crystal & functional & remark & result \\
\hline
the reaction cyclo[CCHCHCHCH]* → CHCHCHCCH* on Ru(10-11) & harmonic transition-state theory on optB88-vdW//rev-vdW-DF2 & the same calculation in rev-vdW-DF2 missed its lab check on barriers & 200 °C forward rate constant, log10(k/s⁻¹) 8.1; 300 °C forward rate constant, log10(k/s⁻¹) 9.0; 400 °C forward rate constant, log10(k/s⁻¹) 9.6; log10 k$_{b}$(300 °C) in s⁻¹, backward reaction 4.8 \\
Al(N(CH$_{3}$)$_{2}$)3 + TiCl$_{4}$ → Al(N(CH$_{3}$)$_{2}$)3Cl + TiCl$_{3}$ (all species adsorbed, γ-TiAl(110), Al termination) & harmonic transition-state theory on rev-vdW-DF2 & this method missed its lab check on barriers & log10 k$_{fwd}$ (s⁻¹ per site, unit coverages) at 200 °C 1.7; log10 k$_{fwd}$ (s⁻¹ per site, unit coverages) at 300 °C 3.8; log10 k$_{fwd}$ (s⁻¹ per site, unit coverages) at 400 °C 5.2; log10(k$_{rev}$/s⁻¹) at 300 °C, per site at unit coverages 7.4 \\
scission of surface-bound SiF$_{2}$N(CH$_{3}$)$_{2}$ into surface-bound N(CH$_{3}$)$_{2}$ and SiF$_{2}$ on the Co/Si termination of CoSi(100) & harmonic transition-state theory on RPBE//rev-vdW-DF2 & - & 200 °C forward rate constant, log10(k/s⁻¹) 4.9; 300 °C forward rate constant, log10(k/s⁻¹) 6.4; 400 °C forward rate constant, log10(k/s⁻¹) 7.5; log10(k$_{rev}$/s⁻¹) at 300 °C, per site at unit coverages 9.3 \\
decomposition of adsorbed CH$_{3}$C to adsorbed CH$_{3}$ and adsorbed atomic carbon on Al/Co-terminated CoAl(110) & harmonic transition-state theory on rev-vdW-DF2 & this method missed its lab check on barriers & 200 °C forward rate constant, log10(k/s⁻¹) -4.1; 300 °C forward rate constant, log10(k/s⁻¹) -1.1; 400 °C forward rate constant, log10(k/s⁻¹) 0.9 \\